cobalt aluminum boride (CoAlB) (No. 74), non-spin-polarized | DFT-r2SCAN | volume 10 Å³/atom
SrW5Ge3 (Pmma) | DFT-r2SCAN | energy above competing phases 69 meV/atom | cohesive energy 6.04 eV/atom | states at Fermi level 0.33 per eV per atom